low quartz (SiO2), C incorporated on the Si sublattice neighboring Cu in an interstitial position (C_Si–Cu_i) | r2SCAN meta-GGA (remark: C_Si–Cu_i can rearrange into a lower defect) | (2+/1+) defect level above the top of the valence band: 1.15 eV | (1+/0) defect level above the top of the valence band: 3.64 eV
AgMg2AlTe4 (I-42m, #121), (101) surface plane, top layer half a plane of Ag, then Te, from the bulk band edges | HSE06 hybrid DFT | CBM depth below vacuum: 3.24 eV